Compound & Case & Theory & Shortest C–Ir bond length between adsorbate and surface [Å] \\
\hline
carbon adatom on oxygen-precovered iridium (211) (5.5 × 10¹⁴ O atoms/cm²) & 1.09 nm² cell & rev-vdW-DF2 & 1.97 \\